Calculations on a neutral W vacancy (site 2 of 3) in W3MoSSe7 in Pm (24-atom cell, from the pure elements) with r2SCAN+SOC (remark: doubtful: it includes the strain energy of another functional's geometry) yield a formation energy E_f of 4.79 eV.
Calculations on a Va(N)^{0} center in ZnPbTi4N2 (zinc lead titanium nitride) in P-6m2 (supercell size: 32 atoms, reference: pure elements) with rVV10 yield a formation energy E_f of 4.26 eV.
With MS-PBEl, we obtain for a neutral Mg vacancy in MgPt4PdSb in P4/mmm (28-atom cell, from the pure elements) (remark: doubtful: it includes the strain energy of another functional's geometry) a formation energy E_f of 3.93 eV.
Calculations on a Va(Ni)^{0} center in CaNiSi3 (calcium nickel silicide) in I4mm (supercell size: 25 atoms, reference: pure elements) with HSE06 (remark: doubtful: it includes the strain energy of another functional's geometry) yield a formation energy E_f of 2.70 eV.
Calculations on a neutral Cr vacancy in CrN2 in P-6m2 (36-atom cell, N-rich) with PBEsol yield a formation energy E_f of 4.97 eV.
With BEEF-vdW, we obtain for a Ca(In)^{0} center in Ca5InGa2 intermetallic in Fmmm (supercell size: 32 atoms, reference: pure elements) (remark: doubtful: it includes the strain energy of another functional's geometry) a formation energy E_f of 1.99 eV.
With PET-OMAD-S (machine-learned potential), we obtain for a N(i)^{0} center in La2Pt2Pd4B (lanthanum platinum palladium boride) in I4/mmm (supercell size: 36 atoms, reference: pure elements) a formation energy E_f of -0.51 eV.
With HSE06, we obtain for a Va(In)^{0} center (5-fold site) in Cd2In2O5 (cadmium indium oxide) in R3m (supercell size: 36 atoms, reference: pure elements) (remark: doubtful: it includes the strain energy of another functional's geometry) a formation energy E_f of 9.50 eV.
Calculations on a Va(C)^{0} center in GeSi8C in Cm (supercell size: 60 atoms, reference: pure elements) with PET-OMAD-S (machine-learned potential) yield a formation energy E_f of 0.59 eV.
With LDA, we obtain for a Pd(Ir)^{0} center in Ti3Ir2Pd intermetallic in P4/mmm (supercell size: 24 atoms, reference: pure elements) (remark: doubtful: it includes the strain energy of another functional's geometry) a formation energy E_f of 0.55 eV.
With HSE06, we obtain for an Al(As)^{0} center (site 2 of 2) in GaAl2N2As in P1 (supercell size: 24 atoms, reference: pure elements) (remark: doubtful: it includes the strain energy of another functional's geometry) a formation energy E_f of 3.16 eV.
Calculations on a Va(Ca)^{0} center in Rb2SrCaAs2 (rubidium strontium calcium arsenide) in P-4m2 (supercell size: 24 atoms, reference: pure elements) with r²SCAN yield a formation energy E_f of 3.88 eV.